r2SCAN ΔSCF on r2SCAN+rVV10 geometries predicts that an I atom (bonded to 3 La of the surface) of reacted SiH2I2 (split into H2ISi (on La and O) and I (on La)) on hexagonal La2O3 with a bare (0001) surface (adsorbate coverage of 0.83 per nm²) (remark: its lab check passed, but had no case like this; other products may be lower; a little less sure, as it converged slowly) has a core-level I 3d5/2 binding energy (from the vacuum level of the adsorbate-free surface, calibrated to one measured line) of 623.44 eV.
PBEsol ΔSCF on r2SCAN+rVV10 geometries gives an I atom (bonded to Ti of the surface; one of 4 alike) of reacted SiI4 (split into Si (on Si and Ti) and 4 × I (on Ti)) on clean C54-TiSi2(001) (adsorbate coverage of 0.64 per nm²) (remark: its lab check passed, but had no case like this; the thin slab distorts; the surface is metastable, as it has a lower form; other products may be lower) a core-level I 3d5/2 binding energy (from the Fermi level, calibrated to one measured line) of 618.87 eV.
r2SCAN ΔSCF on r2SCAN+rVV10 geometries gives an I atom (bonded to Si, and to Al of the surface; one of 2 alike) of intact adsorbed SiH2I2 on bare Al(111) (coverage 0.91 per nm²) (remark: its lab check passed, but had no case like this) a core-level I 3d5/2 binding energy (from the Fermi level, calibrated to one measured line) of 619.42 eV.